First-principles data

a vacancy on an O site in a stack of amorphous Al₂O₃ with TiN(001) electrodes on both sides (within the amorphous Al₂O₃ layer, d = 3.8 Å from the electrode's outermost plane, interface 1, 3 Al neighbours, 8.6×10¹³ cm^-2) was studied in DFT-r2SCAN (remark: one site in one model; includes a wider rearrangement of the stack; not checked against measurements), where its scavenging reaction energy, this site's O to an inner N site of the electrode with the N pushed interface-ward or into the interface, negative if favorable equals 5.61 eV.